First-principles data

Task: estimate the r²SCAN result for the lanthanum tin oxide La2SnO5 [Pbam].
Answer: calculated largest gap near E_F 2.829 eV and calculated highest occupied to lowest unoccupied eigenvalue gap 2.829 eV

Task: estimate the TM result for a (110) slab of hafnium zirconium nitride Hf3Zr2N4 [C2/m] (12.1 Å film).
Answer: DOS near E_F (about ±0.2 eV) 0.511 states/eV per atom

Q: What does HSE06 give for a Vac_La (q = 0) center (14-fold site) in intermetallic La3Rh2In3 [P-1] (32-atom cell, from the pure elements) (remark: doubtful: it includes the strain energy of another functional's geometry)?
A: The defect formation energy is 2.79 eV.

Q: What does r2SCAN+rVV10+SOC give for a Bi_Te center (site 1 of 3) in MoS5Te3W3 [P3m1] (1 in 9)?
A: The ΔE_sub is 1.01 eV.

Task: estimate the PBEsol result for a Ti_In center in intermetallic PdIn [Pm-3m] (25% Ti).
Answer: unit cell dimension a 3.220 Å, avg. dopant–NN distance (8 neighbors) 2.789 Å and volume change per atom -2.398 %

Task: estimate the r2SCAN+rVV10 result for a neutral N vacancy (site 1 of 2) in GeNO2 [Pm] (32-atom cell, from the pure elements).
Answer: defect formation energy 4.76 eV

Q: What does MACE-MPA-0 (machine-learned potential) give for a Vac_Zn (q = 0) center in palladium zinc phosphide Pd8Zn2P [P4/mmm] (44-atom cell, from the pure elements)?
A: The defect formation energy is 2.51 eV.

Q: What does SevenNet-l3i5 (machine-learned potential) give for a Pt_Ir center (6-fold site) in iridium nickel silicide Ir3Ni5Si8 [Cm] (1 in 6)?
A: The ΔE_sub is -0.03 eV.

Q: What does HSE06 give for a Pb_Ga center in intermetallic Mg2RhGa [P63/mmc] (1 in 8)?
A: The DOS near E_F (about ±0.4 eV) is 0.450 states/eV per atom.

Q: What does HSE06 give for intermetallic Fe6In2SnPb3 [Imm2] (remark: not the ground state)?
A: The net magnetization is 1.42 μ_B/atom.

Task: estimate the r²SCAN result for the (0001) surface of Pd2Ag7 [P-31m] (6.9 Å film).
Answer: surface energy γ 0.95 J/m²

Q: What does HSE06 give for intermetallic ScNiSn [Pnma]?
A: The DOS near E_F (about ±0.4 eV) is 0.357 states/eV per atom.

Task: estimate the PET-OMat-S (machine-learned potential) result for the potassium strontium rhodium hydride KSrRhH6 [F-43m].
Answer: shear modulus (VRH average) 17.25 GPa, Hill-averaged Young's modulus 43.87 GPa, stiffness matrix element C11 57.18 GPa, stiffness matrix element C12 19.44 GPa, stiffness matrix element C44 16.25 GPa and Poisson's ratio from the Hill-averaged bulk and shear moduli 0.272

Q: What does OFR2 give for a neutral Ti vacancy in Ti2PtSi2 [P4/mbm] (30-atom cell, from the pure elements) (remark: doubtful: it includes the strain energy of another functional's geometry)?
A: The defect formation energy is 2.20 eV.

Q: What does r2SCAN+SOC give for Ta substituting for Zr in ScZrRuFe [F-43m] (1 in 8) (remark: doubtful)?
A: The DOS near E_F (about ±0.4 eV) is 0.613 states/eV per atom.

Task: estimate the LMBJ result for Sr2CaPbS4 [P2/m].
Answer: calculated largest gap near E_F 3.148 eV and calculated highest occupied to lowest unoccupied eigenvalue gap 3.148 eV